Q: What does transition-state theory on ωB97M-V//r²SCAN+rVV10 give for bis(cyclopentadienyl)dimethylhafnium adsorbed on a full inhibitor layer of acetic acid (bound by AcOH + OH* → C2H3O2* + H2O; 6.7 per nm²) on a-HfO2 slab with 6.7 surface OH per nm² (1.19 nm² supercell) (remark: not checked against measurements; one patch of a glass that a learned potential made; with estimated vibrations)?
A: The Arrhenius Ea for molecular desorption at 250 °C is 0.83 eV, the log10 of the rate constant for non-dissociative desorption in s⁻¹ at 150 °C is 7.8, the log10 of the rate constant for non-dissociative desorption in s⁻¹ at 250 °C is 9.8 and the log10 of the rate constant for non-dissociative desorption in s⁻¹ at 350 °C is 11.0.

Q: What does r²SCAN+rVV10 give for AlN (wurtzite), Ge content 18.8% of cation sites, compensating cation vacancies 6.25% of cation sites (unstressed single-domain crystal, disorder represented by a single Al36Ge9N48 quasirandom cell) (remark: not checked against measurements)?
A: The elastic stiffness C11 is 357 GPa, the elastic stiffness C12 is 122 GPa, the elastic stiffness C13 is 95 GPa, the elastic stiffness C33 is 340 GPa and the elastic stiffness C44 is 106 GPa.

Task: estimate the ωB97M-V//ωB97X-D3(BJ) result for Cl⁺ fragment ion production via e⁻ + VCl4 → VCl3 + Cl⁺ + 2e⁻ in the gas phase (remark: not checked against measurements).
Answer: minimum energy thermochemically required for the reaction at 0 K 15.82 eV

Task: estimate the rev-vdW-DF2 result for Al(C2H5)3Cl* + RuCl3* → Al(C2H5)2Cl* + Ru(C2H5)Cl3* on RuAl(100) (Al termination) (remark: this method missed its lab check; a pose with a barely broken bond is lower; a bond is so stretched that an adsorbate may be little more than its pieces; close to its periodic image, so may depend on the cell's size; the barrier may be far too high, as the path may not begin at the reactant's lowest pose; only an estimate, as no saddle converged).
Answer: activation barrier with respect to the separately adsorbed reactants 0.90 eV

Q: What does optB88-vdW//rev-vdW-DF2 give for Cl(ads) on Mo(111) (remark: the same calculation in rev-vdW-DF2 missed its lab check on binding energies)?
A: The harmonic Gibbs free energy of adsorption at 10 Pa and 200 °C is -3.42 eV, the harmonic Gibbs free energy of adsorption at 10 Pa and 300 °C is -3.23 eV and the harmonic Gibbs free energy of adsorption at 10 Pa and 400 °C is -3.03 eV.

Q: What does HSE06 (relaxed in HSE06) give for a hole-induced peroxide defect (self-trapped holes, net charge +2) in underdense amorphous InGaZnO4 (5.24 g/cm³) (remark: a learned potential made the glass; not checked against measurements, and a related check on crystals missed)?
A: The standard deviation over sites at the top of the valence band of the effective correlation energy U is 0.43 eV.

Task: estimate the rev-vdW-DF2 result for the reaction Ti(N(CH3)2)2CpN* + H* → Ti(N(CH3)2)CpN* + HN(CH3)2* on N/Ti-terminated TiN(100).
Answer: dTS(Ti-N), breaking bond 2.88 Å, r(N···H) of the newly forming bond in the transition structure 1.42 Å, magnitude of the imaginary vibrational wavenumber at the saddle point, slab kept rigid 992 1/cm, Bader charge on the adsorbate in the transition state (net) -0.79 e and ΔE_ZPE‡ for the forward reaction 0.02 eV

Q: What does r2SCAN give for an O atom (bonded to 2 In and 2 Zn; 3.45 Å from the defect) at an O vacancy (charge 0; the missing O was bonded to 1 In, 1 Ga and 2 Zn; nearest metals Ga at 1.7 Å, Zn at 1.8 Å, Zn at 1.9 Å, In at 2.6 Å and Ga at 3.3 Å) in amorphous multicomponent oxide with In, Ga and Zn cations in a mole ratio of 3:1:2 (remark: not checked against measurements; a learned potential made the glass; with the core hole its sign may differ)?
A: The initial-state contribution to the O 1s binding energy shift from the average over O atoms in the defect-free film is 0.55 eV and the ΔEB(O 1s, initial state) with respect to the same site in the defect-free cell is -0.12 eV.